Computed values

formula & space group & system & functional & remark & result \\
\hline
w-AlN & - & pair made of a Ca-on-Al substitution and a Ga-on-Al substitution (Ca_Al–Ga_Al), charge 0, spin 1/2, about C1 symmetry, nucleus: Al with 4 N at 1.86 to 1.90 Å, 1.9 Å from the atom with the most spin & DD-PBE0 on HSE06 geometries & - & ²⁷Al quadrupolar coupling constant 6.25 MHz; Voronoi spin population of the atom -0.004 electrons \\
α-Al2O3 & R-3c & La on Al's site next to a vacancy of O, charge +1, spin 1/2, about C1 symmetry, nucleus: Al with 5 O at 1.78 to 2.00 Å, 2.94 Å from the atom with the most spin & DFT-HSE06 & the sign means little, as η is near 1 & ²⁷Al quadrupolar coupling constant 4.07 MHz; quadrupole asymmetry parameter 0.90 \\